Computed values

| Crystal | Symmetry | Method | Volume per atom [Å3/atom] |
|---|---|---|---|
| La4Ir2Ge | I-42d | DFT-r2SCAN | 27 |
| hexagonal Rb3TcF8 | P6_3mc, no. 186 | DFT-r2SCAN | 17 |
| rhombohedral Li3Pu3TaS8 | R-3m, no. 166 | DFT-r2SCAN | 22 |
| tetragonal Sc5Pt4Cu | P4/mmm, no. 123 | DFT-r2SCAN | 18 |